Within DFT (PBEsol), TiFePb2O6 (space group Fm-3m, No. 225) is found to have a net spin moment of 0.20 μ_B/atom.
Within r2SCAN meta-GGA, Fe2Rh5Pt (space group I4/mmm, No. 139) (+3% isotropic strain within the (001) plane) is found to have a lattice strain perpendicular to the (001) planes of -3.356 %.
Cd4Sn2S3Te3 (space group P3m1) was studied in PET-OMAD-S (machine-learned potential), where its min. optical phonon freq. at Γ (imag. as negative) equals 30.67 cm-1.
Within r2SCAN meta-GGA, Hf3CoNi2Si3 (space group P3m1, No. 156) is found to have an a-axis length of 3.938 Å, a unit-cell parameter c of 10.80 Å, a density ρ of 9.109 g cm⁻³ and a mean nearest-neighbor separation of 2.435 Å.
Within DFT (PBEsol), ScPtNiGa (space group P63mc, No. 186) is found to have a volume per atom of 15.4 Å³/atom.
HfZrSi2O8 (space group P-42m, No. 111) (constrained to the HfZrTi2O8 lattice) was studied in DFT (PBEsol), where its median photon energy of the optical transitions equals 7.835 eV.
Within DFT (PBEsol), Ni3AgCuGa3 (space group Pmm2) is found to have a volume per atom of 12.8 Å³/atom.
Within HSE06 hybrid DFT, SbPTe2S4 (space group P1) (on the lattice of AsPTe2S4) is found to have a calculated minimum direct band gap of 1.405 eV.
Within PET-OMAD-S (machine-learned potential), HfNbCGe (space group P-3m1, No. 164) is found to have a c44 of 124.7 GPa, a ν (Hill average) of 0.266, a longitudinal sound speed in the polycrystalline material of 5.283 km/s, a transverse elastic wave velocity in the polycrystal of 2.982 km/s and a Debye temperature from elastic constants of 402.1 K.
Sr2Zn4Ga3Sn (space group P-4m2, No. 115) was studied in HSE06 hybrid DFT, where its density of states N(E) averaged over approximately EF ± 0.2 eV equals 0.320 states/eV per atom.
Within r2SCAN meta-GGA, Ni2GaSnAl (space group P21/m, No. 11) is found to have a calculated bandgap energy of 0.00 eV.
Within r2SCAN meta-GGA, TiNi2Si6 (space group P-3m1) (-1% biaxial strain in the (0001) plane) is found to have a lattice strain perpendicular to the (0001) planes of 0.564 %.